YZrInAl (No. 99) by HSE06 hybrid DFT -> theoretical electronic band gap 0.00 eV
HfZr3Ge2N2 (P3m1), on the lattice of HfZr3Sn2N2 by HISS -> theoretical electronic band gap 0.00 eV
Sc3GaAlN5 (No. 160) by HSE06 hybrid DFT -> theoretical electronic band gap 3.49 eV
KNa2BiBr6 (R3), +1.6% biaxial strain in the (0001) plane, other dimensions held by HSE06 hybrid DFT -> theoretical electronic band gap 4.49 eV
Li2PdSb (No. 216) by HSEsol -> theoretical electronic band gap 0.00 eV
zinc-blende magnesium selenide, (111) in-plane biaxial strain of -1.2% by DD-r²SCANH -> theoretical electronic band gap 4.60 eV [experimental value: unstrained MgSe (zincblende, F-43m): band gap = 4.0 eV]
HgGaBr4 (P-1), on the lattice of HgGaCl4 by HSE06+D3(BJ) -> theoretical electronic band gap 3.38 eV
TiPdZnIn (No. 216) by r²SCAN+D3(BJ)-ATM+SOC -> theoretical electronic band gap 0.00 eV